First-principles data

Crystal; System; Method; Remark; Result
O3 adsorbed on Ru(0001) with a precoverage of 2.9 PF3 nm⁻²; 1.02 nm² surface supercell; rev-vdW-DF2; "this method missed its lab check on clean surfaces; an adsorbed state may be short-lived; only a state on top of the layer, and a chemisorbed one may have been missed; it may split as it lands"; adsorption energy ΔE_ads (exothermic negative) -0.14 eV
SiH(NMe2)3 adsorbed on fluorinated β-Ga2O3(010), with 2.9 terminal F and 8.7 bridging F per nm²; coverage 0.73 per nm², intact; r2SCAN+rVV10 in VASP; "not checked against measurements; the surface is metastable, as it has a lower form"; adsorbate binding energy Eb (more negative = stronger binding) -2.98 eV
CH3CH(CH3)NCHCH3 adsorbed on the Al/Cu-terminated (101) surface of θ-CuAl2; -; r2SCAN+rVV10//rev-vdW-DF2; the same calculation in rev-vdW-DF2 missed its lab check; "adsorption energy ΔE_ads (exothermic negative) -1.43 eV; formation energy referenced to gas-phase CH4, NH3 and H2 3.70 eV"
OH adsorbed on an amorphous Si3N4 surface carrying 4.3 F and 4.3 NH per nm²; non-dissociative adsorption, θ = 0.86 nm⁻²; HSE06-D3//r2SCAN+rVV10; "not checked against measurements; one small patch, and a learned potential made the glass; the surface is metastable, as it has a lower form; a bond of the surface opens"; adsorbate binding energy Eb (more negative = stronger binding) -2.71 eV
cycloocta-1,5-diene on Rh(100); cod: 1,5-cyclooctadiene; r2SCAN+rVV10//rev-vdW-DF2; the same calculation in rev-vdW-DF2 missed its lab check; "adsorption energy ΔE_ads (exothermic negative) -2.82 eV; reaction energy of formation from gaseous CH4 and gaseous H2 6.39 eV"
HNMe2 adsorbed on α-quartz SiO2(0001) with 9.7 F per nm²; coverage 0.70 per nm², intact; HSE06-D3//r2SCAN+rVV10; not checked against measurements; adsorbate binding energy Eb (more negative = stronger binding) -0.82 eV
HNMe2 adsorbed on Ge(111), with one H on each top Ge atom; non-dissociative adsorption, θ = 0.80 nm⁻²; RPBE-D3//r2SCAN+rVV10; not checked against measurements; adsorbate binding energy Eb (more negative = stronger binding) -0.26 eV
CO adsorbed on the hydroxylated (1-102) surface of α-Al2O3 carrying 4.1 terminal and 4.1 bridging OH per nm²; non-dissociative adsorption, θ = 0.82 nm⁻²; RPBE-D3//r2SCAN+rVV10; not checked against measurements; adsorbate binding energy Eb (more negative = stronger binding) -0.63 eV
CH3CHCH2 adsorbed on Al/Ru-terminated RuAl(110); -; optB88-vdW//rev-vdW-DF2; the same calculation in rev-vdW-DF2 missed its lab check; "adsorption energy ΔE_ads (exothermic negative) -1.27 eV; reaction energy of formation from gaseous CH4 and gaseous H2 1.53 eV"
N2 adsorbed on Mo(110) precovered with 1.1 PhMe per nm²; 1.75 nm² surface supercell; RPBE//rev-vdW-DF2; the same calculation in rev-vdW-DF2 missed its lab check on clean surfaces; adsorption energy ΔE_ads (exothermic negative) -0.85 eV
NO on chlorinated monoclinic HfO2(-111) with 2.3 terminal and 6.9 bridging Cl per nm²; non-dissociative adsorption, θ = 0.76 nm⁻²; rev-vdW-DF2//r2SCAN+rVV10; not checked against measurements; adsorbate binding energy Eb (more negative = stronger binding) -0.18 eV
Mo(PF3)6* on Si-terminated Mo5Si3(110); -; RPBE//rev-vdW-DF2; the same calculation in rev-vdW-DF2 missed its lab check; "adsorption energy ΔE_ads (exothermic negative) 0.26 eV; reaction energy to form it from solid molybdenum and gaseous HF, PH3 and H2 -7.67 eV"